Calculated properties

According to PBE+D3(BJ), a free-standing 2D crystal of ZrMoS4 (Cm, monoclinic) (2-layer) has a work function of 6.16 eV.
According to GGA-PBEsol, the SrCo2As2 (101) surface (I4/mmm, tetragonal) (d_slab = 3.7 Å) (remark: doubtful) has a work function of 4.42 eV.